First-principles data

scalar-relativistic CCSD(T) gives the isolated neutral Se–Sr diatomic system (energies in the center-of-mass system, collision at zero impact parameter, lowest state found) (remark: not checked against measurements) a minimum approach distance at an energy of 1 eV of 2.015 Å, a minimum approach distance at an energy of 3 eV of 1.921 Å, a minimum approach distance at an energy of 10 eV of 1.723 Å, a minimum approach distance at an energy of 100 eV of 1.136 Å, a minimum approach distance at an energy of 300 eV of 0.862 Å and a minimum approach distance at an energy of 1000 eV of 0.621 Å.
scalar-relativistic ωB97M-V predicts that the isolated neutral Na–Zr diatomic system (energies in the center-of-mass system, collision at zero impact parameter, lowest state found) (remark: not checked against measurements) has a minimum approach distance at an energy of 1000 eV of 0.4839 Å and a minimum approach distance at an energy of 3000 eV of 0.3156 Å.
scalar-relativistic PBE0 gives the isolated neutral Ge–Rb diatomic system (energies in the center-of-mass system, collision at zero impact parameter, lowest state found) (remark: not checked against measurements) a minimum approach distance at an energy of 1000 eV of 0.612 Å and a minimum approach distance at an energy of 3000 eV of 0.4265 Å.
scalar-relativistic Hartree-Fock gives an isolated pair of neutral Li and Al atoms (lowest electronic state found, head-on collision, by centre-of-mass energy) (remark: not checked against measurements) a minimum approach distance at an energy of 1000 eV of 0.1971 Å and a minimum approach distance at an energy of 3000 eV of 0.1028 Å.
scalar-relativistic MP2 predicts that the isolated neutral O–Y diatomic system (energies in the center-of-mass system, collision at zero impact parameter, lowest state found) (remark: not checked against measurements) has a minimum approach distance at an energy of 1 eV of 1.315 Å, a minimum approach distance at an energy of 3 eV of 1.279 Å, a minimum approach distance at an energy of 10 eV of 1.186 Å, a minimum approach distance at an energy of 30 eV of 1.039 Å, a minimum approach distance at an energy of 100 eV of 0.839 Å and a minimum approach distance at an energy of 300 eV of 0.644 Å.
scalar-relativistic MP2 gives the isolated neutral S–Ni diatomic system (energies in the center-of-mass system, collision at zero impact parameter, lowest state found) (remark: not checked against measurements; less sure, as one determinant describes the pair poorly) a minimum approach distance at an energy of 300 eV of 0.684 Å.
scalar-relativistic PBE0 predicts that an isolated pair of neutral Li and S atoms (lowest electronic state found, head-on collision, by centre-of-mass energy) (remark: not checked against measurements) has a minimum approach distance at an energy of 1 eV of 1.434 Å, a minimum approach distance at an energy of 3 eV of 1.334 Å, a minimum approach distance at an energy of 10 eV of 1.128 Å, a minimum approach distance at an energy of 30 eV of 0.848 Å, a minimum approach distance at an energy of 100 eV of 0.585 Å and a minimum approach distance at an energy of 300 eV of 0.3982 Å.
scalar-relativistic PBE0 gives the isolated neutral Cr–Ru diatomic system (energies in the center-of-mass system, collision at zero impact parameter, lowest state found) (remark: not checked against measurements) a minimum approach distance at an energy of 1 eV of 1.600 Å, a minimum approach distance at an energy of 3 eV of 1.517 Å, a minimum approach distance at an energy of 10 eV of 1.379 Å, a minimum approach distance at an energy of 30 eV of 1.215 Å, a minimum approach distance at an energy of 100 eV of 0.998 Å and a minimum approach distance at an energy of 300 eV of 0.797 Å.
scalar-relativistic ωB97M-V predicts that an isolated pair of neutral He and Cu atoms (lowest electronic state found, head-on collision, by centre-of-mass energy) (remark: not checked against measurements) has a minimum approach distance at an energy of 1000 eV of 0.2231 Å and a minimum approach distance at an energy of 3000 eV of 0.1239 Å.
scalar-relativistic CCSD(T) predicts that the isolated neutral Ne–As diatomic system (energies in the center-of-mass system, collision at zero impact parameter, lowest state found) (remark: not checked against measurements) has a minimum approach distance at an energy of 1 eV of 2.217 Å, a minimum approach distance at an energy of 3 eV of 1.833 Å, a minimum approach distance at an energy of 10 eV of 1.385 Å, a minimum approach distance at an energy of 30 eV of 1.115 Å, a minimum approach distance at an energy of 100 eV of 0.868 Å and a minimum approach distance at an energy of 300 eV of 0.654 Å.
scalar-relativistic MP2 predicts that the isolated neutral C–Pt diatomic system (energies in the center-of-mass system, collision at zero impact parameter, lowest state found) (remark: not checked against measurements) has a minimum approach distance at an energy of 300 eV of 0.651 Å, a minimum approach distance at an energy of 1000 eV of 0.448 Å and a minimum approach distance at an energy of 3000 eV of 0.2986 Å.
scalar-relativistic r2SCAN gives the isolated neutral Zn–Hf diatomic system (energies in the center-of-mass system, collision at zero impact parameter, lowest state found) (remark: not checked against measurements) a minimum approach distance at an energy of 300 eV of 0.865 Å, a minimum approach distance at an energy of 1000 eV of 0.651 Å and a minimum approach distance at an energy of 3000 eV of 0.4763 Å.